We ran HSE06 on Bi_{Sn} (site 2 of 2) in tetragonal Si5 Sn3 (I-42m) (1 of 15 replaced) (remark: doubtful: it includes the strain energy of another functional's geometry) and found that its energy of substitution is 1.35 eV. We ran r2SCAN on Rh_{Si} in Mn5Si3-type Y5Si3 (1 of 12 replaced) and found that its energy of substitution is 0.68 eV. We ran SevenNet-0 (machine-learned potential) on Li substituting for Mg in MgNi2Cu3 (P6/mmm) (1 in 6) and found that its energy of substitution is 0.71 eV. When Ca_{Te} in rhombohedral O3 Te1 (R-3c) (1 of 8 replaced) is calculated with HSE06 (remark: doubtful: it includes the strain energy of another functional's geometry), the energy of substitution is 4.73 eV. We ran r2SCAN on Te substituting for As in Ga7AlP6As2 (Cmm2) (1 in 4) and found that its energy of substitution is 1.57 eV. We ran LDA on Li_{Ga} (site 2 of 2) in tetragonal Ag12 Ga3 Sn1 (P4/mmm) (1 of 6 replaced) (remark: doubtful: it includes the strain energy of another functional's geometry) and found that its energy of substitution is -0.60 eV. When a vanadium-for-Hf substitution (site 2 of 2) in orthorhombic Bi2 Hf3 Pd4 Sb2 (Fmm2) (1 of 9 replaced) is calculated with MACE-MPA-0 (machine-learned potential), the energy of substitution is 1.87 eV. When Pd_{Pt} (next to 12 Pt) in rhombohedral Pt4 Rh1 (R-3m) (1 of 28 replaced) is calculated with r2SCAN+D3(BJ)-ATM, the energy of substitution is -0.13 eV.